Computed values

According to r²SCAN+rVV10, CF4 on an aminated monoclinic HfO2(001) slab with 3.8 bridging NH2 and 3.8 bridging OH per nm² (associative (non-dissociative) adsorption at 0.95 nm⁻²) (remark: the surface is metastable, as it has a lower form) has a min. nonbonded d(F···Hf), F in adsorbate, Hf in surface of 3.08 Å and a largest-magnitude change in C-F bond length on adsorption (signed) of 0.009 Å.